B4Ga2Ti3 (P-6m2) was studied in DFT (PBEsol), where its net magnetic moment equals 0.00 μB per atom.
Sr2BeS3 (Pnma) was studied in HSE06 hybrid DFT, where its net magnetic moment equals 0.00 μB per atom.
Within r2SCAN meta-GGA, CoSc5S4 (I4/m) is found to have a net magnetic moment of 0.00 μB per atom.
Pt2Sb3Te (Pm) was studied in r2SCAN+rVV10, where its net magnetic moment equals 0.00 μB per atom.
GaO8Ti2V (P2/c) was studied in r2SCAN+rVV10, where its net magnetic moment equals 0.00 μB per atom.
Within r2SCAN meta-GGA, ordered In0.75Al0.25N (P3m1) is found to have a net magnetic moment of 0.00 μB per atom.
Within r2SCAN meta-GGA, ordered Pt4Ga0.5Al0.5Ge3 (Pm) is found to have a net magnetic moment of 0.00 μB per atom.
Al2LiTe4 (P-3m1) was studied in r2SCAN+rVV10, where its net magnetic moment equals 0.00 μB per atom.
Dy5Lu3Ru2Sn2 (F-43m) was studied in r2SCAN meta-GGA (remark: 4f moments left out), where its net magnetic moment equals 0.00 μB per atom.
Within r2SCAN meta-GGA, Ni7Pt5 (P2) is found to have a net magnetic moment of 0.62 μB per atom.
Within r2SCAN+rVV10, BeBr2Cl2Hg2 (C2) is found to have a net magnetic moment of 0.00 μB per atom.
Within r2SCAN+U+rVV10, MoB2O6 (Pmn21) is found to have a net magnetic moment of 0.00 μB per atom.
Within r2SCAN meta-GGA, Cr4GeS8 (I-4m2) is found to have a net magnetic moment of 0.00 μB per atom.
Within r2SCAN meta-GGA, Sc2Al2Si3 (R-3m) is found to have a net magnetic moment of 0.00 μB per atom.
O4PbPd3 (Imma) was studied in HSEsol, where its net magnetic moment equals 0.00 μB per atom.
Within HSE06 hybrid DFT, Ag3Al2BO12Si3 (Cc) is found to have a net magnetic moment of 0.00 μB per atom.
Within r2SCAN meta-GGA, ordered ZnGeAs1.5P0.5 (C2) is found to have a net magnetic moment of 0.00 μB per atom.
Within r2SCAN+rVV10, Cu9RbSn4 (R-3m) is found to have a net magnetic moment of 0.00 μB per atom.
Ga3AlN4 (Cmc21) was studied in HSE06 hybrid DFT, where its net magnetic moment equals 0.00 μB per atom.
Ir5Si4 (P-3m1) was studied in r2SCAN meta-GGA, where its net magnetic moment equals 0.00 μB per atom.
Sr7In (Pnma) was studied in r2SCAN meta-GGA, where its net magnetic moment equals 0.10 μB per atom.
Within r2SCAN meta-GGA, BaPd2Sn (Pnma) is found to have a net magnetic moment of 0.00 μB per atom.
Within r2SCAN meta-GGA, Al32AsP31 (P-43m) is found to have a net magnetic moment of 0.00 μB per atom.
Fe3NbRhZr (P-6m2) was studied in r2SCAN meta-GGA, where its net magnetic moment equals 0.02 μB per atom.
LaAl3C3 (P63/mmc) was studied in r2SCAN meta-GGA, where its net magnetic moment equals 0.00 μB per atom.
Within r2SCAN meta-GGA, O32TeTi15 (Cm) is found to have a net magnetic moment of 0.00 μB per atom.
Within r2SCAN+U, Ce2O(PO4)2 (Cmce) is found to have a net magnetic moment of 0.00 μB per atom.
Within HSE06 hybrid DFT, La3O7Sb (Cmcm) is found to have a net magnetic moment of 0.00 μB per atom.
AsCsSiTe (P-1) was studied in r2SCAN meta-GGA, where its net magnetic moment equals 0.00 μB per atom.
Ag7Ga7GdHg16LiS32 (P-42m) was studied in r2SCAN meta-GGA (remark: the magnetic order is undecided), where its net magnetic moment equals 0.11 μB per atom.
GeTe4Zn2 (I-4) was studied in r2SCAN+rVV10, where its net magnetic moment equals 0.00 μB per atom.
Within HSE06 hybrid DFT, B2CaO4 (P2_1) is found to have a net magnetic moment of 0.00 μB per atom.